Computed values

DFT-PBE predicts that Ru5Rh (space group Pmm2) (uniaxial strain ∥ [100]: +1.5%) has a density of electronic states g(E) within roughly 0.4 eV on either side of the Fermi level of 0.929 states/eV per atom, an E_strain of 4.317 meV per atom and a uniaxial normal stress (compression negative) of 6.598 GPa.